Computed values

According to HSE06 hybrid DFT, C<sub>14</sub>H<sub>10</sub>Cl<sub>4</sub>Fe<sub>2</sub>N<sub>8</sub> (P2<sub>1</sub>/c, No. 14) has a calculated direct band gap of 2.96 eV.
At the r2SCAN meta-GGA level, ScPd<sub>8</sub>Bi<sub>2</sub> (C2/m, No. 12) shows a N(E<sub>F</sub>) with SOC of 0.44 per eV per atom.
According to r2SCAN meta-GGA, Ti<sub>2</sub>PtGa (P4/mmm, No. 123) has a volume of 15.8 A^3/atom.
According to r2SCAN meta-GGA, TbCoH<sub>6</sub> (R-3m, No. 166) has a number of electrons in occupied 5d states per Tb atom of 1.8, a centre of gravity of the occupied Tb 5d states with respect to the top of the valence band of -3.18 eV, a number of electrons in occupied 3d states per Co atom of 7.9, a centre of gravity of the occupied Co 3d states with respect to the top of the valence band of -1.13 eV, a number of electrons in occupied 1s states per H atom of 1.2 and a centre of gravity of the occupied H 1s states with respect to the top of the valence band of -3.47 eV.
According to r2SCAN meta-GGA, BaAg<sub>2</sub>SnGe (I4mm, No. 107) has a g(E<sub>F</sub>) of 0.35 per eV per atom.
At the r2SCAN meta-GGA level, Ca<sub>3</sub>AgSn<sub>12</sub> (P4/mmm, No. 123) shows a shortest Ag–Sn distance of 3.25 Å, a nearest-neighbour Sn–Sn distance of 3.25 Å and a shortest Ca–Sn distance of 3.32 Å.
According to r²SCAN+U, MnGeF4 (Pmn21) has a principal EFG component V<sub>zz</sub> at the Mn site of -4.85 ×10²¹ V/m², an electric field gradient asymmetry η at the manganese nucleus of 0.69, a Mn quadrupolar coupling constant C<sub>Q</sub> (absolute value) of 38.7 MHz, a position of the highest-frequency peak in the manganese NQR spectrum of 10.8 MHz, a principal EFG component V<sub>zz</sub> at the Ge site of -16.3 ×10²¹ V/m² and an electric field gradient asymmetry η at the germanium nucleus of 0.03.
According to r²SCAN+rVV10, Tl2ScGaCl6 (R-3) has a principal EFG component V<sub>zz</sub> at the Ga site of 1.45 ×10²¹ V/m², an electric field gradient asymmetry η at the gallium nucleus of 0.00, a Ga quadrupolar coupling constant C<sub>Q</sub> (absolute value) of 6.00 MHz, a position of the highest-frequency peak in the gallium NQR spectrum of 3.00 MHz, a principal EFG component V<sub>zz</sub> at the Cl site of 4.81 ×10²¹ V/m² and an electric field gradient asymmetry η at the chlorine nucleus of 0.09.